transition-state theory on rev-vdW-DF2//r2SCAN+rVV10 (no better than guessing on published processes) run on bare Cu(111) versus amorphous HfO2 with 6.7 OH per nm², initial uptake of trichloro(cyclopentadienyl)hafnium after the inhibitor (dimethylamino)trimethylsilane (100 Pa; a layer with a one-molecule gap in each cell wherever it stays), precursor at 10 Pa (remark: this method missed its lab check on sticking probabilities; first steps on ideal surfaces, not a film's selectivity; one patch of a glass that a learned potential made; the limits are for a further step that takes 1 s or no time; this approach missed its lab check on selectivity; uptake on HfO2 is rough) finished: lower limit of log10 of the uptake-rate ratio Cu(111)/HfO2 at 150 °C = -2.8, lower limit of log10 of the uptake-rate ratio Cu(111)/HfO2 at 250 °C = -4.5, maximum log10 ratio of uptake rates, Cu(111) over HfO2, at 150 °C (upper bound) = 6.8, maximum log10 ratio of uptake rates, Cu(111) over HfO2, at 250 °C (upper bound) = 6.0